Calculated properties

- hydroxylated m-ZrO2(001) slab with 7.5 bridge-bonded OH per nm² of surface, O atom (in C9H21O3Ti; bonded to C and Ti; one of 2 alike) of the adsorbed product of the step O-H* + Ti(OiPr)4 → O-Ti(OiPr)3* + iPrOH, 0.93 nm⁻² coverage: PBEsol ΔSCF on r2SCAN+rVV10 geometries (remark: not checked against measurements; the product may have lower forms) O 1s XPS chemical shift vs. O bonded to C and Ti in gaseous Ti(O-i-Pr)4 -0.53 eV
- interface model of orthorhombic Hf0.5Zr0.5O2(100) on a-SiO2, O atom (bonded to 1 Si at 1.64 Å, 1 Hf at 2.16 Å and 1 Zr at 2.21 Å; 3.0 Å from the defect's centre; 0.1 Å into the orthorhombic Hf0.5Zr0.5O2 from the interface) at an O vacancy with added H (charge +1; 0.8 Å into the orthorhombic Hf0.5Zr0.5O2 from the interface) in a stack: PBEsol ΔSCF on HSE06 geometries (remark: atoms' shifts narrowly missed their lab check; one small model of the interface; the alloy is an ordered stand-in) chemical shift of the O 1s line relative to its mean in defect-free orthorhombic Hf0.5Zr0.5O2 0.78 eV, initial-state (ground-state) contribution to the O 1s CLS vs. the mean line in pristine orthorhombic Hf0.5Zr0.5O2 0.16 eV, core-hole screening contribution to the O 1s BE shift, referenced to the average over interior sites of defect-free o-Hf0.5Zr0.5O2 0.62 eV
- Pt/a-ZrO2/Pt junction with (111)-oriented electrodes, O atom (bonded to 3 Zr at 2.02 to 2.52 Å; 4.4 Å into the amorphous ZrO2 from the electrode's outer plane) in a stack: LAK ΔSCF on r2SCAN geometries (remark: atoms' shifts narrowly missed their lab check; one small model of the interface; the shift's zero is unsure by a few tenths of an eV) O 1s BE shift (reference: mean peak position in amorphous ZrO2, 3–5.5 Å from the metal) -0.32 eV
- beta-Ga2O3 [C2/m], Ca on Ga's site next to a vacancy of O, charge +1, on the Ga site with 4 O at 1.84 to 1.87 Å, the O site with 3 Ga at 1.84 to 1.94 Å and the Ga site with 6 O at 1.94 to 2.07 Å, atom: O with 2 Ga at 1.80 to 1.89 Å and 1 Ca at 2.17 Å, 2.2 Å from the defect: r2SCAN ΔSCF (remark: such values missed their lab check) O 1s BE shift referenced to the same crystallographic site in the pristine host -0.49 eV, O 1s binding energy minus its site-averaged value in the defect-free lattice -0.72 eV, initial-state term of ΔEB(O 1s) (defective minus perfect crystal, same site) -0.59 eV, final-state relaxation contribution to the O 1s BE shift from the perfect-lattice value at the same site 0.10 eV